## In–As bond cleavage in In(OH)2(H2O)-AsH2 (a cluster model of InAs) by OH⁻ in aqueous solution, etchant 1 mol dm⁻³, 1 additional explicit solvent water, hydrolytic cleavage
ωB97M-V/C-PCM//B3LYP-D4 results
remark: this method missed its lab check; the change with temperature is unreliable; the metal has fewer neighbors than in many solids, so may react far more easily than its film; the metal may hold too few waters; with so few waters the barrier may be far off; ωB97M-V's barriers on metals are below measured ones
log10 of the Eyring rate per bond in s⁻¹ (80 °C, 1 mol/L of etchant): -2.9

## cleavage of the Si-H bond of SiH(GeH3)2-H (a cluster model of SiGe) by HF with H3O⁺ in aqueous solution, direct mechanism with no adduct intermediate, 3 additional explicit waters, preformed etchant complex at 1 mol/L
r²SCAN-D4/SMD//B3LYP-D4 results
remark: this method missed its lab check; the change with temperature is unreliable
log10 of the Eyring rate per bond in s⁻¹ (80 °C, 1 mol/L of preassociated etchant): -1.9

## Si–N bond rupture upon HF attack on the silicon nitride model compound SiF3-N(SiH3)2 in aqueous media, 1 explicit waters beyond the reactants, c(etchant) = 1 mol/L, associative
r²SCAN-D4/SMD//B3LYP-D4 results
remark: this method missed its lab check; the change with temperature is unreliable; ωB97M-V's Si-N barriers are far below those from measured etch rates
log10 of the Eyring rate per bond in s⁻¹ (80 °C, 1 mol/L of etchant): 3.1

## Ga-O bond breaking by HCl(aq) in Ga2O3 modeled as a Ga(OH)F(H2O)-OGa(OH)2(H2O) cluster, reactants plus 3 explicit H2O, preformed etchant complex conc. 1 M, incoming group attaches to the metal first
ωB97M-V/C-PCM//B3LYP-D4 results
remark: this method missed its lab check; the change with temperature is unreliable; the metal has fewer neighbors than in many solids, so may react far more easily than its film; the metal may hold too few waters; ωB97M-V's barriers on metals are below measured ones; forms with a further bridge, which can be much lower, were left out
log10 of the Eyring rate per bond in s⁻¹ (80 °C, 1 mol/L of preassociated etchant): 5.0

## attack of aqueous OH⁻, accompanied by N(CH3)4⁺, that breaks the Ge–Ge bond of the Ge cluster model GeH2(OH)-GeH3, explicit solvation by 3 extra waters, 1 molar etchant in preassociated form, associative channel
LC-ωPBE-D3(BJ)/SMD//B3LYP-D4 results
remark: this method missed its lab check; the change with temperature is unreliable; ωB97M-V's barriers for Ge and SiGe are far above those from measured etch rates
log10 of the Eyring rate per bond in s⁻¹ (80 °C, 1 mol/L of preassociated etchant): 0.0

## the aqueous cleavage of the Sc-N bond of Sc(OH)F(H2O)-NHSc(OH)2(H2O) (a cluster model of ScN) by acid hydrolysis with H3O⁺, 3 further explicit waters, etchant at 1 mol/L, hydrolysis
PBE0-D3(BJ)/SMD//B3LYP-D4 results
remark: this method missed its lab check; the change with temperature is unreliable; the metal has fewer neighbors than in many solids, so may react far more easily than its film; the metal may hold too few waters; ωB97M-V's barriers on metals are below measured ones; forms with a further bridge, which can be much lower, were left out
log10 of the Eyring rate per bond in s⁻¹ (80 °C, 1 mol/L of etchant): 5.3
log10 of the Eyring rate per bond in s⁻¹ (160 °C, 1 mol/L of etchant): 6.5

## Al–As oxidation by H2O2(aq) in AlAs modeled as the AlCl2(H2O)-AsH2 cluster, 3 additional explicit water molecules, 1 M etchant, stepwise oxidation
r²SCAN-D4/SMD//B3LYP-D4 results
remark: this method missed its lab check; the change with temperature is unreliable; B3LYP-D4 and ωB97M-V disagree, so the saddle may be misplaced; the metal has fewer neighbors than in many solids, so may react far more easily than its film; the metal may hold too few waters; ωB97M-V's barriers on metals are below measured ones
log10 of the Eyring rate per bond in s⁻¹ (80 °C, 1 mol/L of etchant): 7.2

## splitting of the B–O bond of B(OH)2-OSi(OH)3 (a molecular model of borosilicate glass) on reaction with HF in water, 1 explicit waters beyond the reactants, c(etchant) = 1 mol/L, associative
PBE0-D3(BJ)/SMD//B3LYP-D4 results
remark: this method missed its lab check; the change with temperature is unreliable
log10 of the Eyring rate per bond in s⁻¹ (80 °C, 1 mol/L of etchant): 1.3

## aqueous oxidation of the Si-Si bond of Si(OH)3-Si(OH)3 (a cluster model of silicon) by peracetic acid, 3 additional explicit water molecules, 1 M etchant, stepwise oxidation
ωB97M-V/C-PCM//B3LYP-D4 results
remark: this method missed its lab check; the change with temperature is unreliable
log10 of the Eyring rate per bond in s⁻¹ (80 °C, 1 mol/L of etchant): -2.4

## aqueous scission of the germanium–oxygen bond in GeH(SiH3)2-OH (a molecular model for SiGe) by HF in the presence of H3O⁺, explicit solvation by 3 extra waters, 1 molar etchant in preassociated form, associative channel
PBE0-D3(BJ)/SMD//B3LYP-D4 results
remark: this method missed its lab check; the change with temperature is unreliable; rough, as its top isn't a saddle
log10 of the Eyring rate per bond in s⁻¹ (80 °C, 1 mol/L of preassociated etchant): 9.0

## the aqueous oxidation of the Ge-Ge bond of Ge(OGeH3)2(GeH3)-GeH3 (a cluster model of germanium under its native oxide) by peracetic acid, 3 further explicit waters, etchant at 1 mol/L, multistep oxidation
ωB97M-V/C-PCM//B3LYP-D4 results
remark: this method missed its lab check; the change with temperature is unreliable; probably too high, as this functional overestimates saddles with a long O-O bond; ωB97M-V's barriers for Ge and SiGe are far above those from measured etch rates
log10 of the Eyring rate per bond in s⁻¹ (80 °C, 1 mol/L of etchant): -3.3

## H3PO4-induced Si–O bond scission in Si(CH3)(OH)2–OSiH3 (low-k OSG cluster model) in water, 1 explicit waters beyond the reactants, c(etchant) = 1 mol/L, associative
ωB97M-V/C-PCM//B3LYP-D4 results
remark: this method missed its lab check; the change with temperature is unreliable
log10 of the Eyring rate per bond in s⁻¹ (80 °C, 1 mol/L of etchant): -3.0
log10 of the Eyring rate per bond in s⁻¹ (160 °C, 1 mol/L of etchant): -1.8